{"compound": "Co2B2O5 (cobalt pyroborate)", "space_group": "No. 2", "method": "HSE", "electronic permittivity": 3.26, "refractive index": 1.80, "birefringence": 0.101, "reflectance below the gap": 0.082, "electronic polarisability [Å³ per formula unit]": 8.98, "lab value": "refractive index 1.86 (at 589 nm, greatest principal value)"}
{"compound": "CoAgPO4", "space_group": "No. 2", "method": "HSE", "electronic permittivity": 3.42, "refractive index": 1.85, "birefringence": 0.022, "reflectance below the gap": 0.089, "electronic polarisability [Å³ per formula unit]": 8.73}
{"compound": "SiO2", "space_group": "C222", "method": "HSE", "electronic permittivity": 1.93, "refractive index": 1.39, "birefringence": 0.022, "reflectance below the gap": 0.026, "electronic polarisability [Å³ per formula unit]": 2.95, "lab value": "SiO2 (amorphous): electronic permittivity 2.13; SiO2 (quartz, P3121): size of the birefringence 0.009 (approximate value); SiO2 (tridymite): refractive index 1.47 (at 589 nm)"}
{"compound": "Zn2Ba2ClF7", "space_group": "No. 11", "method": "HSE", "electronic permittivity": 2.49, "refractive index": 1.58, "birefringence": 0.035, "reflectance below the gap": 0.050, "electronic polarisability [Å³ per formula unit]": 15.0}
{"compound": "BiTa7O19", "space_group": "P-6c2", "method": "HSE", "electronic permittivity": 5.00, "refractive index": 2.24, "birefringence": 0.054, "reflectance below the gap": 0.146, "electronic polarisability [Å³ per formula unit]": 45.9}
{"compound": "FeAgSi2O6", "space_group": "No. 15", "method": "r2SCAN+U and HSE06", "electronic permittivity": 3.56, "ionic permittivity": 6.15, "refractive index": 1.89, "birefringence": 0.036, "reflectance below the gap": 0.094, "electronic polarisability [Å³ per formula unit]": 12.2}
{"compound": "C16H12NiO12", "space_group": "P-1", "method": "HSE", "electronic permittivity": 3.10, "refractive index": 1.76, "birefringence": 0.462, "reflectance below the gap": 0.076, "electronic polarisability [Å³ per formula unit]": 35.8}
{"compound": "Li2RhF6 (lithium hexafluororhodate(IV))", "space_group": "No. 136", "method": "HSE", "electronic permittivity": 2.58, "refractive index": 1.60, "birefringence": 0.035, "reflectance below the gap": 0.054, "electronic polarisability [Å³ per formula unit]": 7.89}